1. LiCd₅O₃F₅ in R3m, No. 160, +0.5% biaxial strain in the (0001) plane: SevenNet-l3i5+D3(BJ) (machine-learned potential) energy relative to the unstrained cell 0.254 meV/atom, mean in-plane stress, positive in tension 0.530 GPa
2. HfTiGe₂ in Pmma, No. 51, +1.2% biaxial strain in the (001) plane: MACE-MPA-0 (machine-learned potential) (remark: doubtful) energy relative to the unstrained cell 4.115 meV/atom, mean in-plane stress, positive in tension 2.986 GPa
3. BaAg₅ in P6/mmm, No. 191, +0.8% biaxial strain in the (0001) plane: PET-OMat-S (machine-learned potential) energy relative to the unstrained cell 0.579 meV/atom, mean in-plane stress, positive in tension 0.484 GPa
4. SiGe in P-3m1, No. 164, -3% uniaxial strain along [0001]: Tersoff (force field) energy relative to the unstrained cell 10.02 meV/atom, uniaxial stress, positive in tension -5.048 GPa
5. Bi₂RuFeO₆ in R3, No. 146, -3% biaxial strain in the (11-20) plane: SevenNet-0 (machine-learned potential) energy relative to the unstrained cell 8.895 meV/atom, mean in-plane stress, positive in tension -2.908 GPa
6. LiSbTi₂S₆ in R3, No. 146, -0.75% uniaxial strain along [0001]: GGA-PBE energy relative to the unstrained cell 0.221 meV/atom, uniaxial stress, positive in tension -0.431 GPa
7. Rb₄GaVF₁₂ in P-3m1, No. 164, -3% uniaxial strain along [0001]: PET-MAD-S 1.6 (machine-learned potential) energy relative to the unstrained cell 1.009 meV/atom, uniaxial stress, positive in tension -0.656 GPa
8. GeSi7 in R3m, -1.5% biaxial strain in the (0001) plane: GFN1-xTB (tight binding) energy relative to the unstrained cell 5.690 meV/atom, mean in-plane stress, positive in tension -2.803 GPa
9. ZrTiSi₄ in Amm2, No. 38, -1.2% biaxial strain in the (100) plane: MACE-MPA-0 (machine-learned potential) energy relative to the unstrained cell 3.574 meV/atom, mean in-plane stress, positive in tension -3.143 GPa
10. ZnGePAs in I2₁2₁2₁, No. 24, +2% uniaxial strain along [010]: SevenNet-l3i5 (machine-learned potential) energy relative to the unstrained cell 1.419 meV/atom, uniaxial stress, positive in tension 1.059 GPa
11. K2Zn6O7 in P42/mnm, -1.6% biaxial strain in the (001) plane: MACE-MPA-0 (machine-learned potential) energy relative to the unstrained cell 2.797 meV/atom, mean in-plane stress, positive in tension -2.048 GPa
12. Si2AsP, sheet, +2% biaxial strain in its plane: GGA-PBE energy relative to the unstrained cell 7.311 meV/atom, mean in-plane stress, positive in tension 1.841 N/m
13. Ni₉Al₂Ge in P4/mmm, No. 123, +2.25% biaxial strain in the (100) plane, other dimensions held: SevenNet-l3i5 (machine-learned potential) energy relative to the unstrained cell 13.99 meV/atom, mean in-plane stress, positive in tension 8.361 GPa
14. zinc-blende InSb, +1.2% uniaxial strain along [111]: GGA-PBE energy relative to the unstrained cell 0.996 meV/atom, uniaxial stress, positive in tension 0.745 GPa
15. ScPb2SbO6 in Fm-3m, +1.5% biaxial strain in the (001) plane: GGA-PBEsol energy relative to the unstrained cell 5.481 meV/atom, mean in-plane stress, positive in tension 4.414 GPa
16. La₂Lu₂N₃F₃ in Pm, No. 6, +1% biaxial strain in the (001) plane: MACE-MPA-0 (machine-learned potential) energy relative to the unstrained cell 1.371 meV/atom, mean in-plane stress, positive in tension 1.343 GPa
17. WNbCo₆ in P4/mmm, No. 123, +3.6% biaxial strain in the (001) plane, other dimensions held: PET-MAD-S 1.6 (machine-learned potential) energy relative to the unstrained cell 48.58 meV/atom, mean in-plane stress, positive in tension 17.57 GPa
18. Ba₂ZrTiO₆ in Fm-3m, No. 225, +1.6% biaxial strain in the (110) plane, other dimensions held: SevenNet-l3i5+D3(BJ) (machine-learned potential) energy relative to the unstrained cell 8.265 meV/atom, mean in-plane stress, positive in tension 5.720 GPa
19. ZrNbF₆ in Fm-3m, No. 225, +1.5% biaxial strain in the (001) plane: PET-OMat-S (machine-learned potential) energy relative to the unstrained cell 4.981 meV/atom, mean in-plane stress, positive in tension 2.708 GPa
20. MoSe₂, ultrathin sheet, -2% biaxial strain in its plane: r²SCAN energy relative to the unstrained cell 12.43 meV/atom, mean in-plane stress, positive in tension -3.140 N/m
21. antiperovskite Ca₃SbN, +2% uniaxial strain along [110], other dimensions held: GGA-PBEsol energy relative to the unstrained cell 3.537 meV/atom, uniaxial stress, positive in tension 2.507 GPa
22. KYS₂ in R-3m, No. 166, +3% uniaxial strain along [1-100], other dimensions held: MACE-MPA-0 (machine-learned potential) energy relative to the unstrained cell 6.214 meV/atom, uniaxial stress, positive in tension 2.471 GPa
23. CoNiAl₂ in P4/mmm, No. 123, +1% biaxial strain in the (001) plane: PET-OMat-S (machine-learned potential) energy relative to the unstrained cell 0.636 meV/atom, mean in-plane stress, positive in tension 0.898 GPa
24. Sc₅AlN₆ in C2/m, No. 12, +0.8% biaxial strain in the (001) plane: GGA-PBE energy relative to the unstrained cell 1.642 meV/atom, mean in-plane stress, positive in tension 3.174 GPa
25. ZrTiCu₂ in Amm2, No. 38, +1.6% biaxial strain in the (100) plane: EAM (force field) (remark: doubtful: it relaxed to a cell whose proportions differ from the given one's by over 8%) energy relative to the unstrained cell 4.111 meV/atom, mean in-plane stress, positive in tension 2.556 GPa
26. Pb₃ZrHfSnO₉ in Pm, No. 6, +1% uniaxial strain along [100]: PET-OMat-S (machine-learned potential) energy relative to the unstrained cell 0.629 meV/atom, uniaxial stress, positive in tension 1.364 GPa
27. TiSnS₄, ultrathin sheet, +3% biaxial strain in its plane: GGA-PBE energy relative to the unstrained cell 15.66 meV/atom, mean in-plane stress, positive in tension 2.127 N/m
28. graphite (C) in P63/mmc, +2% biaxial strain in the (0001) plane: DFT-LDA energy relative to the unstrained cell 26.66 meV/atom, mean in-plane stress, positive in tension 23.46 GPa
29. NbMoRuCo in Pmmm, No. 47, -2.4% biaxial strain in the (001) plane: GGA-PBE (remark: doubtful) energy relative to the unstrained cell 13.65 meV/atom
30. Sr₂TlAsI₂ in P-6m2, No. 187, +0.75% biaxial strain in the (0001) plane: GGA-PBE energy relative to the unstrained cell 0.556 meV/atom, mean in-plane stress, positive in tension 0.351 GPa
31. cubic Ti₂C, -1.6% biaxial strain in the (110) plane: PET-MAD-S 1.6 (machine-learned potential) energy relative to the unstrained cell 6.490 meV/atom, mean in-plane stress, positive in tension -4.863 GPa
32. InAl₃N₄ in P3m1, No. 156, -1.5% biaxial strain in the (0001) plane, other dimensions held: GGA-PBE energy relative to the unstrained cell 6.960 meV/atom, mean in-plane stress, positive in tension -6.422 GPa